At the r²SCAN+rVV10 level, the band of the rock of CH3 bonded to Si (mixed with the antisymmetric Si-C stretch of CH3 bonded to Si; the 3rd highest in wavenumber of 3 such; one mode per cell) at the reacting site before the step O-SiMe3* + WF6 → O-WF5* + SiMe3F (earlier: SiMe3(NMe2) binds at O-H and loses NMe2 as HNMe2) on α-cristobalite SiO2(101) with 4.9 single silanols per nm² (1.6 nm² cell) shows a share of the named motion in the band of 46 %.